First-principles data

transition-state theory on r²SCAN+rVV10 predicts that the reaction Ru(tmm)(CO)3 → Ru(CO)3* + tmm* (Ru(tmm)(CO)3 = tricarbonyl(trimethylenemethane)ruthenium) at a full inhibitor layer of (dimethylamino)trimethylsilane (bound by SiMe3(NMe2) → SiC5H14N* + ½ H2; 1.9 per nm²), less one molecule per cell, on pristine Cu(110) (in-plane cell area 1.08 nm², pressure of the gas 10 Pa) (remark: not checked against measurements; from a constrained structure, not a true saddle; with estimated vibrations) has an Arrhenius activation energy of the reaction from the adsorbed state at 250 °C of 0.88 eV, a log10 of the prefactor of the reaction from the adsorbed state in s⁻¹ at 250 °C of 13.1, a log10 of the first-order rate constant for reaction of the adsorbed species, in s⁻¹, at 250 °C of 4.6, a log10 k_r (reverse reaction, k_r in s⁻¹) at 250 °C of 1.3 and a log10 of forward reaction events per site per second at 250 °C, disregarding the reverse reaction of 4.0.

transition-state theory on rev-vdW-DF2//r²SCAN+rVV10 predicts that the reaction [C2H3O2]* + Ru(cymene)(chd) → [C2H3O2]Ru(cymene)* + chd (Ru(cymene)(chd) = (1,3-cyclohexadiene)(p-cymene)ruthenium) at a full inhibitor layer of acetic acid (bound by AcOH → C2H3O2* + ½ H2; 5.6 per nm²) on pristine (100) surface of TiN (in-plane cell area 1.78 nm², pressure of the gas 10 Pa) (remark: not checked against measurements; from a constrained structure, not a true saddle; its electronic state is in doubt; with estimated vibrations) has an Arrhenius activation energy of the reaction from the adsorbed state at 250 °C of 5.19 eV, a log10 of the first-order rate constant for reaction of the adsorbed species, in s⁻¹, at 250 °C of -37.4 and a log10 of the reaction probability at 250 °C of -52.6.

transition-state theory on HSE06-D3(BJ)//r²SCAN+rVV10 gives the reaction Hf(NMe2)4 → Hf(NMe2)3* + NMe2* (Hf(NMe2)4 = tetrakis(dimethylamido)hafnium) at a full inhibitor layer of aniline (bound by aniline → C6H6N* + H*; 1.7 per nm²), less one molecule per cell, on adsorbate-free amorphous HfO₂ (in-plane cell area 1.19 nm², pressure of the gas 10 Pa) (remark: not checked against measurements; from a constrained structure, not a true saddle; one patch of a glass that a learned potential made; the constraint may raise the top; the reference layer relaxed to a lower form; with estimated vibrations) an Arrhenius activation energy of the reaction from the adsorbed state at 250 °C of 1.06 eV, a log10 of the first-order rate constant for reaction of the adsorbed species, in s⁻¹, at 250 °C of 2.9 and a log10 of the reaction probability at 250 °C of 0.0.

transition-state theory on rev-vdW-DF2//r²SCAN+rVV10 predicts that the reaction Ru(cymene)(chd) → Ru(cymene)* + chd (Ru(cymene)(chd) = (1,3-cyclohexadiene)(p-cymene)ruthenium) on a-TiO₂ slab with 4.1 surface OH per nm² (in-plane cell area 1.46 nm², pressure of the gas 10 Pa) (remark: this method missed its lab check on sticking probabilities; a higher saddle may lie on the way; a lower path may exist; a spin crossing wasn't calculated; one patch of a glass that a learned potential made; the saddle covers only part of the step) has an Arrhenius activation energy of the reaction from the adsorbed state at 250 °C of 1.94 eV, a log10 of the first-order rate constant for reaction of the adsorbed species, in s⁻¹, at 250 °C of -4.9, a log10 k_r (reverse reaction, k_r in s⁻¹) at 250 °C of 8.0 and a log10 of the reaction probability at 250 °C of -13.9.

transition-state theory on optB88-vdW//r²SCAN+rVV10 gives the reaction C5H7O2* + H2O → Hacac + OH* at a full inhibitor layer of acetylacetone (enol) (bound by Hacac → C5H7O2* + H*; 2.6 per nm²) on bare C54 TiSi₂(001) surface (in-plane cell area 1.57 nm², pressure of the gas 10 Pa) (remark: r2SCAN+rVV10 missed its lab check on layers' densities and losses; includes a rearrangement of the surface; the slab has a lower form) an Arrhenius activation energy of the reaction from the adsorbed state at 250 °C of 0.56 eV and a log10 of the first-order rate constant for reaction of the adsorbed species, in s⁻¹, at 250 °C of 8.5.

transition-state theory on rev-vdW-DF2//r²SCAN+rVV10 gives the reaction [C4H11O3Si]H* + HfCp(NMe2)3 → [C4H11O3Si]Hf(C5H5)(NMe2)2* + HNMe2 (HfCp(NMe2)3 = (cyclopentadienyl)tris(dimethylamido)hafnium) at a full inhibitor layer of butyltrihydroxysilane (bound by Si(nBu)(OH)3 → SiC4H11O3* + ½ H2; 5.1 per nm²) on bare Ru(0001) (1.57 nm² cell, gas at 10 Pa) (remark: not checked against measurements; from a constrained structure, not a true saddle; with estimated vibrations) an Arrhenius activation energy of the reaction from the adsorbed state at 250 °C of 4.13 eV, a log10 of the first-order rate constant for reaction of the adsorbed species, in s⁻¹, at 250 °C of -31.5 and a log10 of the reaction probability at 250 °C of -45.5.

transition-state theory on rev-vdW-DF2//r²SCAN+rVV10 predicts that the reaction Mo(PhEt)(PhEt·H)* + H2 → MoH(PhEt)* + PhEt·H2 on methylated amorphous SiO2 (a model of SiOCH), with 2.8 Si-CH3 and 1.4 OH per nm², carrying the product of O-H* + Mo(PhEt)2 → O-Mo(PhEt)(PhEt·H)* (in-plane cell area 1.45 nm², pressure of the gas 10 Pa) (remark: not checked against measurements; a lower path may exist; one patch of a glass that a learned potential made; the precursor's own reaction is doubtful; the slab may have a lower form) has an Arrhenius activation energy of the reaction from the adsorbed state at 250 °C of 0.88 eV, a log10 of the first-order rate constant for reaction of the adsorbed species, in s⁻¹, at 250 °C of 1.8, a log10 k_r (reverse reaction, k_r in s⁻¹) at 250 °C of 11.3 and a log10 of the reaction probability at 250 °C of -11.3.

transition-state theory on optB88-vdW//r²SCAN+rVV10 predicts that the reaction Ru(tmm)(CO)3 → Ru(tmm)(CO)2* + CO (Ru(tmm)(CO)3 = tricarbonyl(trimethylenemethane)ruthenium) at a full inhibitor layer of acetylacetone (enol) (bound by Hacac + OH* → C5H7O2* + H2O; 2.5 per nm²) on OH-terminated disordered RuO₂ layer on Ru(0001) at 3.8 OH/nm², modelling native ruthenium oxide (in-plane cell area 1.57 nm², pressure of the gas 10 Pa) (remark: not checked against measurements; from a constrained structure, not a true saddle; its electronic state is in doubt; one patch of a glass that a learned potential made; the constraint may raise the top; the true top may be higher; with estimated vibrations) has an Arrhenius activation energy of the reaction from the adsorbed state at 250 °C of 1.64 eV, a log10 of the first-order rate constant for reaction of the adsorbed species, in s⁻¹, at 250 °C of -3.1 and a log10 of the reaction probability at 250 °C of -10.5.

transition-state theory on ωB97M-V//r²SCAN+rVV10 gives the reaction Ru(dmpd)* + H2 → RuH* + Hdmpd on amorphous Si3N4 with 4.3 NH2 and 4.3 NH per nm², carrying the product of N-H* + Ru(dmpd)2 → N-Ru(dmpd)* + Hdmpd (in-plane cell area 1.16 nm², pressure of the gas 10 Pa) (remark: not checked against measurements; a spin crossing wasn't calculated; its edge-sharing tetrahedra may be unusually reactive; one patch of a glass that a learned potential made; the precursor's own reaction is doubtful; the saddle covers only part of the step; the slab has a lower form) an Arrhenius activation energy of the reaction from the adsorbed state at 250 °C of 0.91 eV, a log10 of the first-order rate constant for reaction of the adsorbed species, in s⁻¹, at 250 °C of 4.9, a log10 k_r (reverse reaction, k_r in s⁻¹) at 250 °C of 10.8 and a log10 of forward reaction events per site per second at 250 °C, disregarding the reverse reaction of -4.4.

transition-state theory on optB88-vdW//r²SCAN+rVV10 predicts that the reaction [C8H17O3P]H* + MoCl5 → [C8H17O3P]MoCl4* + HCl at a full inhibitor layer of octylphosphonic acid (bound by OctPO3H2 → OctPO3H2*; 4.5 per nm²), less one molecule per cell, on amorphous Al2O3 with 7.2 OH per nm² (1.11 nm² cell, gas at 10 Pa) (remark: not checked against measurements; from a constrained structure, not a true saddle; one patch of a glass that a learned potential made; the products lie above the transition state; the reference layer relaxed to a lower form; the slab has a lower form; with estimated vibrations) has an Arrhenius activation energy of the reaction from the adsorbed state at 400 °C of 0.26 eV, a log10 of the first-order rate constant for reaction of the adsorbed species, in s⁻¹, at 400 °C of 8.4 and a log10 of the reaction probability at 400 °C of -0.2.

transition-state theory on r²SCAN+rVV10 gives the reaction HfCp2Me2 → Hf(C5H5)2Me* + Me* (HfCp2Me2 = bis(cyclopentadienyl)dimethylhafnium) at a full inhibitor layer of aniline (bound by aniline → C6H6N* + ½ H2; 2.7 per nm²), less one molecule per cell, on bare W(110) (1.48 nm² cell, gas at 10 Pa) (remark: not checked against measurements; a lower path may exist; with estimated vibrations) an Arrhenius activation energy of the reaction from the adsorbed state at 250 °C of 0.76 eV, a log10 of the prefactor of the reaction from the adsorbed state in s⁻¹ at 250 °C of 10.0, a log10 of the first-order rate constant for reaction of the adsorbed species, in s⁻¹, at 250 °C of 2.6, a log10 k_r (reverse reaction, k_r in s⁻¹) at 250 °C of 4.8 and a log10 of forward reaction events per site per second at 250 °C, disregarding the reverse reaction of -1.6.

transition-state theory on optB88-vdW//r²SCAN+rVV10 predicts that the reaction C6H6N* + H2 → aniline + H* at a full inhibitor layer of aniline (bound by aniline + OH* → C6H6N* + H2O; 2.7 per nm²) on amorphous MoO3 with 4.1 OH per nm² (a model of molybdenum's native oxide) (1.46 nm² cell, gas at 10 Pa) (remark: r2SCAN+rVV10 missed its lab check on layers' densities and losses; a lower path may exist; a structure isn't fully relaxed; one patch of a glass that a learned potential made) has an Arrhenius activation energy of the reaction from the adsorbed state at 250 °C of 1.87 eV, a log10 of the first-order rate constant for reaction of the adsorbed species, in s⁻¹, at 250 °C of -8.2, a log10 k_r (reverse reaction, k_r in s⁻¹) at 250 °C of 1.9 and a log10 of the reaction probability at 250 °C of -20.3.

transition-state theory on optB88-vdW//r²SCAN+rVV10 predicts that the reaction Si-H* + Mo(NtBu)2(NMe2)2 → Si-Mo(NtBu)2(NMe2)* + HNMe2 (Mo(NtBu)2(NMe2)2 = bis(tert-butylimido)bis(dimethylamido)molybdenum) on H-terminated Si(100)-(2×1), one H per surface dimer atom (in-plane cell area 2.36 nm², pressure of the gas 10 Pa) (remark: r2SCAN+rVV10 missed its lab check on sticking probabilities; a higher saddle may lie on the way) has an Arrhenius activation energy of the reaction from the adsorbed state at 250 °C of 0.59 eV, a log10 of the first-order rate constant for reaction of the adsorbed species, in s⁻¹, at 250 °C of 7.6 and a log10 of the reaction probability at 250 °C of -4.3.

transition-state theory on rev-vdW-DF2//r²SCAN+rVV10 predicts that the reaction MoF6 → MoF6* (between the inhibitors) at a full inhibitor layer of trimethoxy(propyl)silane (bound by Si(nPr)(OMe)3 → SiC5H13O2* + CH2O* + ½ H2; 2.0 per nm²) on bare Mo(110) (1.54 nm² cell, gas at 10 Pa) (remark: not checked against measurements; from a constrained structure, not a true saddle; the adsorbed precursor is ionized, so this holds only at about one per cell; the top may be a constrained point on the way into the layer; with estimated vibrations) has an Arrhenius activation energy of the reaction from the adsorbed state at 400 °C of 0.38 eV and a log10 of the first-order rate constant for reaction of the adsorbed species, in s⁻¹, at 400 °C of 9.3.

transition-state theory on r²SCAN+rVV10 predicts that the reaction Ru(dmbd)(CO)2* + H2 → Ru(dmbd)(CO)2(H2) (which leaves the surface) on wurtzite CoO(0001) with 5.7 bridging OH per nm² (a model of cobalt's native oxide), carrying the product of Ru(dmbd)(CO)3 → Ru(dmbd)(CO)2* + CO (in-plane cell area 1.40 nm², pressure of the gas 10 Pa) (remark: not checked against measurements) has an Arrhenius activation energy of the reaction from the adsorbed state at 250 °C of 1.13 eV, a log10 of the prefactor of the reaction from the adsorbed state in s⁻¹ at 250 °C of 11.5, a log10 of the first-order rate constant for reaction of the adsorbed species, in s⁻¹, at 250 °C of 0.6 and a log10 of the reaction probability at 250 °C of -12.4.